DFT results

We ran DD-r2SCAN on a phosphorus substitutional on silicon neighboring a phosphorus substitutional on silicon in α-quartz silicon(IV) oxide (net spin 0 μB at charge +2 and 1 μB at charge +1) (remark: one charge is never the lowest (negative U); the pair isn't bound at some charges) and found that its total mass-weighted distortion ΔQ (+2/+1) is 5.62 amu^½ Å and its maximum displacement of any atom between the q = +2 and q = +1 geometries is 0.63 Å.
When beryllium on a lattice site neighboring hydrogen in an interstitial position in diamond (carbon) (net spin 1 μB at charge 0 and 0 μB at charge -1) is calculated with DD-r2SCAN, the total mass-weighted distortion ΔQ (0/-1) is 0.47 amu^½ Å and the maximum displacement of any atom between the q = 0 and q = -1 geometries is 0.11 Å.
We ran HSE on H interstitial near the interface of a-SiO$_2$ and the ($\bar{2}$01) face of β-phase Ga$_2$O$_3$ (1.6 Å into the amorphous SiO2 from interface 2, bonded to 1 O at charge +1, bonded to 1 Ga at charge -1) (remark: one site in one model; not converged with the cell's size; its depth differs with its charge; this method missed its lab check; includes rebonding) and found that its mass-weighted distortion ΔQ (+1/-1) is 22.5 amu^½ Å.
We ran HSE on H interstitial near the interface between Al$_2$O$_3$ and As-terminated GaAs(001) (8.8 Å into the GaAs from interface 1, the upper As-terminated (001) face of GaAs against Al2O3, bonded to 1 As + 1 Ga at charge +1, bonded to 1 Ga at charge -1) (remark: one site in one model; a metastable level; this method missed its lab check; includes rebonding) and found that its mass-weighted distortion ΔQ (0/-1) is 9.5 amu^½ Å.
When a fluorine substitutional on nitrogen neighboring a manganese substitutional on gallium in gallium mononitride (GaN) (net spin 4 μB at charge 0 and 5 μB at charge -1) is calculated with HSE (remark: one charge is never the lowest (negative U); may be a broken-symmetry spin state; it has rearranged away from the named sites), the total mass-weighted distortion ΔQ (0/-1) is 5.25 amu^½ Å and the maximum displacement of any atom between the q = 0 and q = -1 geometries is 0.59 Å.
When an aluminum interstitial in alpha-aluminum(III) oxide (net spin 1 μB at charge 0 and 0 μB at charge -1, in a metastable form at charge -1) is calculated with HSE, the total mass-weighted distortion ΔQ (0/-1) is 2.33 amu^½ Å and the maximum displacement of any atom between the q = 0 and q = -1 geometries is 0.27 Å.
When the calcium vacancy in fluorite calcium difluoride (net spin 1 μB at charge +1 and 0 μB at charge 0) is calculated with HSE, the total mass-weighted distortion ΔQ (+1/0) is 4.64 amu^½ Å and the maximum displacement of any atom between the q = +1 and q = 0 geometries is 0.70 Å.
When a hafnium substitutional on silicon neighboring a magnesium substitutional on silicon in β-trisilicon tetranitride (space group P6$_3$/m, No. 176) (net spin 0 μB at charge 0 and 1 μB at charge -1) is calculated with HSE, the total mass-weighted distortion ΔQ (0/-1) is 4.45 amu^½ Å and the maximum displacement of any atom between the q = 0 and q = -1 geometries is 0.88 Å.
When Sb on N's site in wurtzite AlN (space group P63mc) (net spin 1 μB at charge +5 and 0 μB at charge +4, in a metastable form at charge +4) is calculated with r²SCAN (remark: one charge is never the lowest (negative U); the spin is unsure; an unsure charge correction), the total mass-weighted distortion ΔQ (+5/+4) is 7.65 amu^½ Å and the maximum displacement of any atom between the q = +5 and q = +4 geometries is 0.72 Å.
When a sulfur substitutional on oxygen neighboring the oxygen vacancy in monoclinic hafnium(IV) oxide (space group P2$_1$/c, No. 14) (on the O site with 3 Hf neighbours at a mean 2.08 Å and the O site with 3 Hf neighbours at a mean 2.08 Å, net spin 1 μB at charge -1 and 0 μB at charge -2) is calculated with HISS (remark: it has rearranged away from the named sites; one charge is never the lowest (negative U)), the total mass-weighted distortion ΔQ (-1/-2) is 3.26 amu^½ Å and the maximum displacement of any atom between the q = -1 and q = -2 geometries is 0.13 Å.
When a carbon substitutional on oxygen in hexagonal lanthanum sesquioxide (net spin 0 μB at charge +4 and 1 μB at charge +3, in a metastable form at charge +4) is calculated with HISS (remark: one charge is never the lowest (negative U)), the total mass-weighted distortion ΔQ (+4/+3) is 3.31 amu^½ Å and the maximum displacement of any atom between the q = +4 and q = +3 geometries is 0.16 Å.
We ran HISS on gold on a lattice site neighboring germanium on a lattice site in elemental silicon (Si) (net spin 2 μB at charge +1 and 3 μB at charge 0) (remark: the spin is unsure) and found that its total mass-weighted distortion ΔQ (+1/0) is 1.52 amu^½ Å and its maximum displacement of any atom between the q = +1 and q = 0 geometries is 0.07 Å.
We ran DD-r2SCAN on a lanthanum substitutional on hafnium in hafnium zirconate (HfZrO$_4$) (space group Pc, No. 7) (net spin 2 μB at charge +1 and 1 μB at charge 0) (remark: the same atoms are lower as another defect) and found that its total mass-weighted distortion ΔQ (+1/0) is 3.33 amu^½ Å and its maximum displacement of any atom between the q = +1 and q = 0 geometries is 0.21 Å.
When oxygen vacancy near the a-La$_2$O$_3$/a-HfO$_2$ interface (3.5 Å into the amorphous La2O3 from interface 1, at a site bonded to 4 La) is calculated with HSE (remark: one site in one model; the glass itself may hold the carrier; the defect moves or rebonds away from this site; includes a wider rearrangement of the stack; not converged with the cell's size; a lower structure may be missing; this method missed its lab check; includes rebonding), the mass-weighted distortion ΔQ (+2/0) is 17.2 amu^½ Å.
When gallium on a lattice site neighboring indium on a lattice site in germanium (Ge) (net spin 1 μB at charge -1 and 0 μB at charge -2) is calculated with HISS (remark: the pair isn't bound at some charges), the total mass-weighted distortion ΔQ (-1/-2) is 2.19 amu^½ Å and the maximum displacement of any atom between the q = -1 and q = -2 geometries is 0.10 Å.
When an interface-adjacent O vacancy for o-Hf$_{0.5}$Zr$_{0.5}$O$_2$(100) on a-Al$_2$O$_3$ (4.2 Å into the amorphous Al2O3 from interface 1, at a site bonded to 3 Al) is calculated with HSE (remark: one site in one model; not converged with the cell's size; a lower structure may be missing; this method missed its lab check; includes rebonding), the mass-weighted distortion ΔQ (+2/0) is 10.3 amu^½ Å.
When carbon in an interstitial position in monoclinic zirconium(IV) oxide (net spin 1 μB at charge -1 and 0 μB at charge -2, in a metastable form at charge -2) is calculated with HISS (remark: one charge is never the lowest (negative U)), the total mass-weighted distortion ΔQ (-1/-2) is 2.19 amu^½ Å and the maximum displacement of any atom between the q = -1 and q = -2 geometries is 0.15 Å.
We ran HSE on a vanadium substitutional on silicon neighboring the carbon vacancy in 4H-carborundum (space group P6$_3$mc, No. 186) (on the hexagonal site of C and the hexagonal site of Si, net spin 0 μB at charge -1 and 1 μB at charge -2, in a metastable form at charge -2) and found that its total mass-weighted distortion ΔQ (-1/-2) is 0.76 amu^½ Å and its maximum displacement of any atom between the q = -1 and q = -2 geometries is 0.07 Å.
When a germanium divacancy in zinc-blende SiGe (an ordered alloy, net spin 1 μB at charge -1 and 0 μB at charge -2) is calculated with r²SCAN (remark: the same atoms are lower as another defect), the total mass-weighted distortion ΔQ (-1/-2) is 2.41 amu^½ Å and the maximum displacement of any atom between the q = -1 and q = -2 geometries is 0.23 Å.
When a nitrogen substitutional on oxygen neighboring the zinc vacancy in zinc monoxide (ZnO) (net spin 1 μB at charge +2 and 2 μB at charge +1) is calculated with HISS (remark: one charge is never the lowest (negative U); the same atoms are lower as another defect; it has rearranged away from the named sites), the total mass-weighted distortion ΔQ (+2/+1) is 12.72 amu^½ Å and the maximum displacement of any atom between the q = +2 and q = +1 geometries is 1.80 Å.
We ran HISS on a manganese substitutional on germanium in argutite (germanium(IV) oxide) (net spin 3 μB at charge 0 and 4 μB at charge -1) and found that its total mass-weighted distortion ΔQ (0/-1) is 1.33 amu^½ Å and its maximum displacement of any atom between the q = 0 and q = -1 geometries is 0.14 Å.
When a nitrogen substitutional on oxygen in cubic scandium sesquioxide (space group Ia$\bar{3}$, No. 206) (net spin 1 μB at charge +2 and 0 μB at charge +1) is calculated with HISS, the total mass-weighted distortion ΔQ (+2/+1) is 1.72 amu^½ Å and the maximum displacement of any atom between the q = +2 and q = +1 geometries is 0.12 Å.
When interstitial oxygen near the interface of SiO$_2$ on Si$_3$N$_4$ (3.0 Å into the amorphous SiO2 from interface 1, bonded to 2 Si at charge 0, bonded to 2 Si at charge -2) is calculated with HSE (remark: one site in one model; a metastable level; the defect moves or rebonds away from this site; its depth differs with its charge; this method missed its lab check; includes rebonding), the mass-weighted distortion ΔQ (0/-1) is 18.0 amu^½ Å.
When Ag on In's site in zinc-blende InP (space group F-43m) (net spin 1 μB at charge -1 and 0 μB at charge -2) is calculated with HISS, the total mass-weighted distortion ΔQ (-1/-2) is 2.44 amu^½ Å and the maximum displacement of any atom between the q = -1 and q = -2 geometries is 0.09 Å.
We ran HISS on Zn on Hf's site in HfSiO4 (space group I41/amd) (net spin 0 μB at charge 0 and 1 μB at charge -1, in a metastable form at charge -1) (remark: one charge is never the lowest (negative U)) and found that its total mass-weighted distortion ΔQ (0/-1) is 6.39 amu^½ Å and its maximum displacement of any atom between the q = 0 and q = -1 geometries is 0.91 Å.
We ran HSE on interstitial H near the monoclinic ZrO$_2$(001)/amorphous SiO$_2$ interface (1.5 Å into the amorphous SiO2 from interface 1, bonded to 1 O at charge +1, bonded to 1 Si at charge -1) (remark: one site in one model; a metastable level; includes a wider rearrangement of the stack; the H stays a proton, with its electrons on the stack's own atoms; this method missed its lab check; includes rebonding) and found that its mass-weighted distortion ΔQ (0/-1) is 14.1 amu^½ Å.
When H_i close to the Si(111)–Si$_3$N$_4$ boundary (0.6 Å into the amorphous Si3N4 from interface 1, bonded to 1 N at charge +1, bonded to 1 Si at charge -1) is calculated with HSE (remark: one site in one model; this method missed its lab check; includes rebonding), the mass-weighted distortion ΔQ (+1/-1) is 5.2 amu^½ Å.
When a phosphorus substitutional on selenium in 2H-tungsten(IV) selenide (net spin 1 μB at charge 0 and 0 μB at charge -1) is calculated with r²SCAN (remark: depends on the cell's size), the total mass-weighted distortion ΔQ (0/-1) is 0.73 amu^½ Å and the maximum displacement of any atom between the q = 0 and q = -1 geometries is 0.03 Å.
We ran HSE on zinc on the aluminum site near the interface of a-Al$_2$O$_3$ on a-InGaZn$_4$O$_7$ (1.9 Å into the amorphous Al2O3 from interface 2, at a site bonded to 5 O) (remark: one site in one model; the glass itself may hold the carrier; involves a charge at which the stack's own anions bond to each other; not converged with the cell's size; this method missed its lab check; includes rebonding) and found that its mass-weighted distortion ΔQ (+1/-1) is 20.8 amu^½ Å.
We ran DD-r2SCAN on a zinc substitutional on gallium neighboring the gallium vacancy in gallium monoarsenide (GaAs) (net spin 0 μB at charge -2 and 1 μB at charge -3) (remark: the same atoms are lower as another defect; the spin is unsure; the pair isn't bound at some charges) and found that its total mass-weighted distortion ΔQ (-2/-3) is 9.68 amu^½ Å and its maximum displacement of any atom between the q = -2 and q = -3 geometries is 0.87 Å.
When a chromium substitutional on titanium in anatase titanium(IV) oxide (space group I4$_1$/amd, No. 141) (net spin 1 μB at charge +3 and 2 μB at charge +2) is calculated with HISS (remark: the same atoms are lower as another defect; the spin is unsure), the total mass-weighted distortion ΔQ (+3/+2) is 3.11 amu^½ Å and the maximum displacement of any atom between the q = +3 and q = +2 geometries is 0.23 Å.
When Ga_Si near the interface of the Si$_3$N$_4$-capped polar faces of GaN (5.6 Å into the amorphous Si3N4 from interface 1, the Ga face, (0001), of GaN against Si3N4, at a site bonded to 4 N) is calculated with HSE (remark: one site in one model; a metastable level; includes a wider rearrangement of the stack; involves a charge at which the stack's own anions bond to each other; its depth differs with its charge; this method missed its lab check; includes rebonding), the mass-weighted distortion ΔQ (+1/0) is 24.5 amu^½ Å.